Calculated properties

optB86b-vdW run on GeSi3O8 (#71), substitutional Bi impurity at the Ge site, 1 in 4 (remark: doubtful) finished: net spin moment of the cell = 0.926 μB
r2SCAN+rVV10 run on Tl6SeI5 (Imm2), far pair (remark: doubtful) finished: net spin moment of the cell = 0.000 μB, largest spin moment on one atom = 0.000 μB, interaction energy of the pair (negative for attraction) = -0.230 eV